{"formula": "gallium monoarsenide", "sg": "F-43m, cubic", "case": "(110) cleavage with H occupying interstitial sites on the fracture plane, hydrogen sheet of 4.4 atoms per nm², i.e. 1 per primitive 1×1 cell, uncharged cell, split between atomic planes separated by 2.00 Å, each half ending in gallium and arsenic", "xc": "r2SCAN", "remark": "not checked against measurements; the guests' form in the crystal is probably only metastable", "change in work of separation per H solute atom vs. the undoped crystal, without surface relaxation [eV]": -2.04, "maximum traction under rigid separation [GPa]": 10.9, "relative change in peak traction with respect to the pure crystal [%]": -33.7}